DFT results

Q: What does r2SCAN+rVV10 give for Cmce Ga(100) on F-43m BP(110) (remark: this method failed a lab check: work of separation)?
A: The work of separation is 1.46 J m⁻².

Task: estimate the r2SCAN+rVV10 result for a HfTe3(001) [P21/m]/VP(10-10) [P63/mmc] stack.
Answer: work of separation 0.57 J m⁻², smallest cross-interface atomic separation 2.57 Å and Φ(HfTe3) − Φ(VP) -0.15 eV

Q: What does r2SCAN+rVV10 give for a SrTiO3(110) [Pm-3m]/CsS(011) [Immm] stack?
A: The work of separation is 0.47 J m⁻², the smallest cross-interface atomic separation is 2.80 Å and the interface dipole potential step ΔV is 1.62 eV.

Task: estimate the r2SCAN+rVV10 result for a Tm(0001) [P63/mmc]/PdCoO2(01-12) [R-3m] stack.
Answer: work of separation 4.60 J m⁻², smallest cross-interface atomic separation 2.02 Å and Φ(Tm) − Φ(PdCoO2) -1.53 eV